Computed values

Within BEEF-vdW on rescaled rev-vdW-DF2 geometries, outward diffusion of H at the Rh(100) surface (the most weakly bound atom of an adsorbed layer of 15.5 H atoms/nm² (9 per cell), with the others left on the surface, from its most stable site 2.15 to 4.3 Å deep to that up to 2.15 Å deep) (remark: not checked against measurements) is found to have an effective barrier for the overall process, ZPE not included of 0.42 eV. outward B diffusion at the Al-terminated (110) surface of γ-TiAl (indices of the four-atom cell, 1.5 B atoms/nm², from its most stable site 2.15 to 5 Å deep to that up to 2.15 Å deep) was studied in r²SCAN+rVV10 on rescaled rev-vdW-DF2 geometries (remark: not checked against measurements; the slab may have a lower magnetic state; a whole plane shifted sideways, so it may depend on the slab's size), where its effective barrier for the overall process, ZPE not included equals 2.15 eV. Within RPBE//r²SCAN+rVV10, the ligand transfer F* + Al(NMe2)3 → NMe2* + AlF(NMe2)2, which hands NMe2 to a top Zn atom (originally bonded to 4 F and 1 O) on fluorinated wurtzite ZnO(10-10) with 11.9 F/nm² (1.34 nm² surface cell) (remark: r2SCAN+rVV10 missed its lab check on barriers; a lower path may exist; a more strongly bound state lies off this path; its electronic state is in doubt; the surface is metastable, as it has a lower form) is found to have an effective barrier including desorption, defined as the largest rise from any state to a later state of 1.14 eV. The etch step (*O)2SiF2 + HCl(g) + NH3(g) → (*O)SiClF2 + *OH + NH3(g) (HCl breaking the Si-O back bond, with NH3 as the proton's relay; once the site has reacted with 1 HF) on (101)-oriented α-cristobalite SiO2 with 4.9 single surface silanol groups per square nanometer (1.63 nm² surface cell) was studied in HSE06-D3(BJ)//r²SCAN+rVV10 (remark: r2SCAN+rVV10 missed its lab check on barriers; a better way to the gas may need less; a higher saddle may lie on the way; a proton is already shared or passed in the adsorbed state; the saddle covers only a later part of the step), where its overall reaction barrier, taken as the greatest climb from any state to a later one on the energy profile including desorption equals 2.11 eV. Within rev-vdW-DF2//r²SCAN+rVV10, the ligand transfer F* + SiCl2(CH3)2 → Cl* + SiFCl(CH3)2, which hands Cl to a top In atom (originally bonded to 6 F) on (01-12) facet of InF3 (1.17 nm² surface cell) (remark: r2SCAN+rVV10 missed its lab check on barriers; a more strongly bound state lies off this path) is found to have an effective barrier including desorption, defined as the largest rise from any state to a later state of 0.32 eV. The etch step *In + *OH + HCl(g) → *In-Cl + H2O(g) (HCl turning OH into H2O, with its Cl going to In; once the site has reacted with 1 HCl) on pristine amorphous InGaZnO4 surface (1.16 nm² surface cell) was studied in ωB97M-V//r²SCAN+rVV10 (remark: not checked against measurements; a higher saddle may lie on the way; one patch of a glass that a learned potential made; other bonds change too; the path doesn't form the gaseous product; the reference surface relaxed to a lower form), where its effective barrier including desorption, defined as the largest rise from any state to a later state equals 1.33 eV. Within r²SCAN+rVV10, the etch step *OH + *OH → *O + H2O(g) (H2O forming from OH and a neighbouring OH; once the site has reacted with 2 HBr) on pristine (111) facet of bixbyite-phase In2O3 (1.78 nm² surface cell) (remark: not checked against measurements; a better way to the gas may need less; the initial surface may have a lower form) is found to have an overall reaction barrier, taken as the greatest climb from any state to a later one on the energy profile including desorption of 2.84 eV. Within RPBE on rescaled rev-vdW-DF2 geometries, outward diffusion of N at the Pt(111) surface (the most weakly bound atom of an adsorbed layer of 10.6 N atoms/nm² (5 per cell), with the others left on the surface, from its most stable site 2.15 to 4.3 Å deep to that up to 2.15 Å deep) (remark: not checked against measurements) is found to have an effective barrier for the overall process, ZPE not included of 1.72 eV. The ligand transfer F* + BCl3 → Cl* + BFCl2, which hands Cl to the added Hf atom (originally bonded to 6 F) on HfF4(100) slab with one more HfF4 unit (1.52 nm² surface cell) was studied in RPBE//r²SCAN+rVV10 (remark: r2SCAN+rVV10 missed its lab check on barriers; a higher saddle may lie on the way; a more strongly bound state lies off this path), where its effective barrier including desorption, defined as the largest rise from any state to a later state equals 0.72 eV. outward diffusion of O at the Si-terminated C49-TiSi2(021) surface (axes a < c < b, 1.2 O atoms/nm², from its most stable site 2.37 to 4.73 Å deep to that up to 2.37 Å deep) was studied in BEEF-vdW on rescaled rev-vdW-DF2 geometries (remark: not checked against measurements; the real surface would probably be partly covered by its own adatoms), where its effective barrier for the overall process, ZPE not included equals 0.42 eV. O in-diffusion at Ni/Si-terminated NiSi(010) (b < a < c, 1.7×10¹⁴ O atoms/cm², inward from the best on-surface site to the best site in the top 2.15 Å) was studied in BEEF-vdW on rescaled rev-vdW-DF2 geometries (remark: not checked against measurements; a whole plane shifted sideways, so it may depend on the slab's size; a lower route may have been missed), where its effective barrier for the overall process, ZPE not included equals 3.50 eV. Within RPBE on rescaled rev-vdW-DF2 geometries, O diffusion into the Ru(10-11) surface (1.5 O/nm², most stable surface site → most stable subsurface site within the top 2.15 Å) (remark: the same calculation in rev-vdW-DF2 missed its lab check) is found to have an effective barrier for the overall process, ZPE not included of 3.28 eV. outdiffusion of fluorine at the NiAl(100) surface with Al termination (1.5 fluorine atoms per square nanometer, reaching the best surface site from the best buried site no deeper than 2.15 Å) was studied in r²SCAN+rVV10 on rescaled rev-vdW-DF2 geometries (remark: not checked against measurements), where its effective barrier for the overall process, ZPE not included equals 0.63 eV. The ligand transfer F* + AlCl(CH3)2 → CH3* + AlFCl(CH3), which hands CH3 to a top Zr atom (originally bonded to 6 F; already with 1 CH3 in place of as many F) on β-ZrF4 (100) surface (1.54 nm² surface cell) was studied in r²SCAN+rVV10 (remark: this method missed its lab check on barriers; a barrierless path may exist; a higher saddle may lie on the way; a lower path may exist; the barrier may be largely the molecule's release from another site; the product has a lower form), where its effective barrier including desorption, defined as the largest rise from any state to a later state equals 2.69 eV. The reaction O-H* + Sn(tBu)(NMe2)3 → O-Sn(tBu)(NMe2)2* + HNMe2 (first ligand exchange) on hydroxylated α-Al2O3(0001), with 15.3 bridging OH per nm² (1.37 nm² cell) was studied in rev-vdW-DF2//r²SCAN+rVV10 (remark: r2SCAN+rVV10 missed its lab check on barriers; a lower path may exist; includes a rearrangement after desorption), where its overall barrier for reaction and desorption, taken as the largest uphill energy difference from any earlier to any later state equals 0.82 eV. Within BEEF-vdW on rescaled rev-vdW-DF2 geometries, outdiffusion of fluorine at the Mo3Si(110) surface with Si termination (10.3 F/nm² adlayer (7 per cell), initial state: weakest-bound atom at its most stable site up to 2.15 Å deep, final state: at its most stable surface site, others adsorbed throughout) (remark: not checked against measurements; the saddle leads to a state with another adatom moved) is found to have an effective barrier for the overall process, ZPE not included of 0.20 eV.